First-principles data

CInNbTa (P-3m1) | DFT (r2SCAN) | average volume of tantalum atoms by Bader partitioning: 14.6 Å³ | average volume of niobium atoms by Bader partitioning: 14.3 Å³ | average volume of indium atoms by Bader partitioning: 22.4 Å³ | average volume of carbon atoms by Bader partitioning: 11.3 Å³
Ag9Ga2La3 (Immm) | DFT (r2SCAN) | average volume of lanthanum atoms by Bader partitioning: 23.3 Å³ | average volume of silver atoms by Bader partitioning: 21.9 Å³ | average volume of gallium atoms by Bader partitioning: 18.8 Å³
AgAsSnTe3 (P21/m) | r2SCAN+rVV10 | average volume of silver atoms by Bader partitioning: 20.0 Å³ | average volume of tin atoms by Bader partitioning: 25.8 Å³ | average volume of arsenic atoms by Bader partitioning: 21.5 Å³ | average volume of tellurium atoms by Bader partitioning: 34.1 Å³
Ag4AlMg5 (P4/mmm) | DFT (r2SCAN) | average volume of magnesium atoms by Bader partitioning: 6.3 Å³ | average volume of silver atoms by Bader partitioning: 29.9 Å³ | average volume of aluminum atoms by Bader partitioning: 31.0 Å³
Mg2Pt3Si5 (Cmc21) | DFT (r2SCAN) | average volume of magnesium atoms by Bader partitioning: 5.6 Å³ | average volume of platinum atoms by Bader partitioning: 25.2 Å³ | average volume of silicon atoms by Bader partitioning: 14.0 Å³
Ag2F7Ir (C2/c) | DFT (r2SCAN) | average volume of silver atoms by Bader partitioning: 20.1 Å³ | average volume of iridium atoms by Bader partitioning: 10.7 Å³ | average volume of fluorine atoms by Bader partitioning: 12.5 Å³
Bi2F8Ra (C2/m) | DFT (r2SCAN) | average volume of radium atoms by Bader partitioning: 26.7 Å³ | average volume of bismuth atoms by Bader partitioning: 16.0 Å³ | average volume of fluorine atoms by Bader partitioning: 14.2 Å³
FeH2KO6P2 (P63mc) | r2SCAN+U | average volume of potassium atoms by Bader partitioning: 20.1 Å³ | average volume of iron atoms by Bader partitioning: 7.4 Å³ | average volume of hydrogen atoms by Bader partitioning: 8.4 Å³ | average volume of phosphorus atoms by Bader partitioning: 3.6 Å³ | average volume of oxygen atoms by Bader partitioning: 15.8 Å³
Al5Ga4Zn2 (P-1) | DFT (r2SCAN) | average volume of zinc atoms by Bader partitioning: 17.5 Å³ | average volume of gallium atoms by Bader partitioning: 19.8 Å³ | average volume of aluminum atoms by Bader partitioning: 14.0 Å³
paralaurionite (lead hydroxychloride) | r2SCAN+rVV10 | average volume of lead atoms by Bader partitioning: 22.3 Å³ | average volume of oxygen atoms by Bader partitioning: 14.6 Å³ | average volume of hydrogen atoms by Bader partitioning: 2.6 Å³ | average volume of chlorine atoms by Bader partitioning: 29.5 Å³
C14H12CdN6O6 (P21/c) | r2SCAN+rVV10 | average volume of cadmium atoms by Bader partitioning: 15.1 Å³ | average volume of carbon atoms by Bader partitioning: 8.6 Å³ | average volume of oxygen atoms by Bader partitioning: 16.2 Å³ | average volume of nitrogen atoms by Bader partitioning: 14.0 Å³ | average volume of hydrogen atoms by Bader partitioning: 4.0 Å³
CrPd6Te (P4/mmm) | DFT (r2SCAN) | average volume of chromium atoms by Bader partitioning: 10.9 Å³ | average volume of palladium atoms by Bader partitioning: 16.0 Å³ | average volume of tellurium atoms by Bader partitioning: 18.8 Å³
AuPd2Sr3 (Cmmm) | DFT (r2SCAN) | average volume of strontium atoms by Bader partitioning: 19.2 Å³ | average volume of palladium atoms by Bader partitioning: 32.6 Å³ | average volume of gold atoms by Bader partitioning: 34.2 Å³
Cu3Rh2Sr (Cmcm) | DFT (r2SCAN) | average volume of strontium atoms by Bader partitioning: 19.2 Å³ | average volume of rhodium atoms by Bader partitioning: 20.0 Å³ | average volume of copper atoms by Bader partitioning: 15.2 Å³
Cu7Ga2Zn2 (Imm2) | DFT (r2SCAN) | average volume of copper atoms by Bader partitioning: 12.7 Å³ | average volume of zinc atoms by Bader partitioning: 12.5 Å³ | average volume of gallium atoms by Bader partitioning: 13.2 Å³
La4IrPd2 (C2/m) | DFT (r2SCAN) | average volume of lanthanum atoms by Bader partitioning: 27.6 Å³ | average volume of iridium atoms by Bader partitioning: 33.7 Å³ | average volume of palladium atoms by Bader partitioning: 28.5 Å³